Computed values

Crystal & Space group & System & Functional & Remark & Result \\
\hline
gas-phase dissociative ionization e⁻ + LaCl2(OMe) → LaCl(OMe)⁺ + Cl + 2 e⁻ & - & - & CCSD(T)//ωB97X-D3(BJ) & not checked against measurements & thermodynamic energy threshold E_thr at 0 K 10.57 eV \\
CH2CHCHC adsorbed on N/Ti-terminated TiN(100) & - & - & RPBE//rev-vdW-DF2 & the same calculation in rev-vdW-DF2 missed its lab check & energy of formation from CH4(g) and H2(g) 6.75 eV \\
monoclinic ZrO2(-111), hydroxylated, with 4.5 bridging OH groups per square nanometre & - & etch step *Zr + *OH + HI(g) → *Zr-I + H2O(g) (HI turning OH into H2O), 1.33 nm² surface cell & HSE06-D3(BJ)//r2SCAN+rVV10 & not checked against measurements; no saddle was found; the barrier from the intact adsorbed state is unknown & overall barrier height with desorption, max(Ej − Ei) for state j after state i 0.83 eV \\
Au at the Cu/β-Si3N4 coincidence phase boundary, (111) plane of Cu against (0001) plane of β-Si3N4 & - & 1 solute per 0.50 nm², 9:1 surface unit cell match, twist angle 0°, Si3N4 strain -0.3% and -0.3% & DFT (r2SCAN) & not checked against measurements; an idealized interface, with no sites tried inside the Si3N4; may not be fully relaxed; the conductor would break within itself first; the fracture surfaces are metastable & free-surface segregation energy in copper, solute on the Cu fracture surface, referenced to a bulk substitutional site (negative if bound) -0.79 eV \\
GaN & - & N_{Ga}, charge 0, atom: Ga with 4 N at 1.84 to 1.97 Å, 3.4 Å from the defect & HSE06 ΔSCF on r2SCAN geometries & such values missed their lab check, which had only other elements & Ga 2p core-level binding energy shift from the defect-free crystal -0.60 eV \\
amorphous sp²-bonded BN & - & one H2 molecule, at one cell's lowest site, centred 2.85 Å from the nearest atom of the undisturbed glass, closest contact H to B 2.69 Å, at rest & r2SCAN+rVV10 & the glass is a bond-switching model; for the intact gas, which may also react with the glass & guest harm. vib. freq. (highest, glass fixed) 4310 cm⁻¹; 2nd highest harmonic frequency from the guest-only partial Hessian 330 cm⁻¹; harmonic vibrational frequency of the guest's 3rd highest mode with the glass atoms frozen 330 cm⁻¹; guest harm. vib. freq. (4th highest, glass fixed) 280 cm⁻¹; guest harm. vib. freq. (5th highest, glass fixed) 220 cm⁻¹; guest harm. vib. freq. (6th highest, glass fixed) 160 cm⁻¹ \\
Si-N bond scission by aqueous HF in Si(NH2)(OH)2-NH2 (a model cluster for Si3N4) & - & extra explicit waters: 3, etchant: 1 M, mechanism: associative & ωB97M-V/SMD//B3LYP-D4 & this method missed its lab check & Gibbs free energy of the reactant complex relative to the separated reactants at 25 °C -13.1 kJ/mol; G_rel of the 1st TS (forming Si–F bond, 25 °C, zero at separated reactants) 10.9 kJ/mol; Gibbs energy of the addition intermediate at 25 °C measured from the isolated reactants -46.7 kJ/mol; G_rel(TS2) at 25 °C (Si–N bond rupture, isolated reactants = 0) -31.1 kJ/mol; ΔGPC relative to isolated reactants (T = 25 °C) -90.3 kJ/mol \\
YAG (Al5Y3O12) & Ia-3d & Mo_{Al}, lattice site of multiplicity 16 and Wyckoff letter a, bonded to 6 O, bond lengths averaging 1.92 Å & r2SCAN with HSE06 band edges & less sure for a partly filled d or f shell; an unsure finite-size correction; the host's gap may be too narrow & (3+/2+) thermodynamic transition level above the valence band edge 1.81 eV; (3+/2+) thermodynamic transition level below the conduction band edge 4.44 eV \\
isolated slab with 6 metal-atom layers built from bulk P21/c Hf0.5Zr0.5O2 in the (100) orientation & - & alternating Hf/Zr layers, 1 substitution(s) of 2 Cl for one O per 27 Å² cell on each side & r2SCAN+rVV10 & not checked against measurements & cation layer 1 effective coordination number (layers numbered from the surface, mean of top and bottom) 5.7; cation layer 2 effective coordination number (layers numbered from the surface, mean of top and bottom) 6.7; cation layer 3 effective coordination number (layers numbered from the surface, mean of top and bottom) 6.7 \\
loss of one H atom from adsorbed NHN to the W(110) surface, leaving N2* and H* & - & - & rev-vdW-DF2 & not checked against measurements & ΔE_rxn (species adsorbed separately) -0.36 eV \\
N on O's site in amorphous In-Ga-Zn oxide (In:Ga:Zn = 3:2:1) & - & mean over sites & hybrid DFT (HSE06) & a learned potential made the glass; not checked against measurements, and a related check on crystals missed; the RPA puts such levels lower in energy & (+/−) thermodynamic transition level below the conduction band edge 0.87 eV \\
NH2/NH-terminated β-Si3N4(0001) with 6.0 NH2 nm⁻² and 6.0 NH nm⁻² & - & C atom (in CH3AlCl; bonded to 3 H and Al) of the adsorbed product of the step N-H* + AlMe2Cl → N-AlMeCl* + CH4, adsorbed at a surface density of 0.67 × 10¹⁴ per cm² & HSE06 ΔSCF on r2SCAN+rVV10 geometries & its lab check passed, but had no case like this; the product may have lower forms & C 1s BE (vs. E_vac of the adsorbate-free surface, one-point calibration to experiment) 287.36 eV \\
baddeleyite-type HfO2 & - & H_{i}–La_{Hf} pair, total magnetic moment 1 μB for q = -1 and 0 μB for q = -2, metastable configuration at q = -1 & DFT (r2SCAN) & one charge is never the lowest (negative U); such values missed their lab check & relaxation energy in charge state -1, from the equilibrium geometry of charge state -2 1.35 eV; electron–phonon coupling strength (Huang–Rhys factor) in charge state -1, from the geometry of charge state -2 53; ħΩ (charge -1, -1/-2 configuration coordinate) 22 meV; relaxation energy in charge state -2, from the equilibrium geometry of charge state -1 1.98 eV; electron–phonon coupling strength (Huang–Rhys factor) in charge state -2, from the geometry of charge state -1 63; ħΩ (charge -2, -1/-2 configuration coordinate) 28 meV \\
5-atom Rh cluster on the Cu(100) surface & - & lowest-lying isomer found, unreacted with the support & r2SCAN+rVV10 & this method missed its lab check; the program warned about an electronic state & cluster binding energy per atom vs. separated adatoms on the surface (positive = bound) 0.69 eV; excess energy per atom relative to the bulk metal 1.00 eV; cohesive energy per atom of the adsorbed cluster, including its bonding to the surface, vs. free atoms (positive = bound) 4.79 eV; reaction energy for dissociation into adsorbed fragments of 3 and 2 atoms 1.19 eV \\
bare Ru(0001) surface & - & (cyclopentadienyl)trimethoxohafnium adsorbed on a full inhibitor layer of aniline (bound by aniline → C6H6N* + ½ H2; 1.9 per nm²), less one molecule per cell,, A = 1.57 nm², P = 10 Pa & transition-state theory on optB88-vdW//r2SCAN+rVV10 & not checked against measurements; with estimated vibrations & log10 θeq of the intact molecule at 250 °C, neglecting reactions -3.3 \\
aqueous [Pb(C6H5N3)(H2O)4]²⁺ & - & roughly square pyramidal, singlet, ligand bound by 1 ring N, protonated at ring N; ligand, in any protonation state: benzotriazole & B3LYP-D4/C-PCM with 12 explicit outer waters & - & ⟨r(Pb–N_ring)⟩ 2.649 angstrom; mean Pb–O(water) bond distance 2.582 angstrom; number of H-bonds donated to outer-shell waters 7; number of hydrogen bonds donated to the solute by outer-shell water molecules 3 \\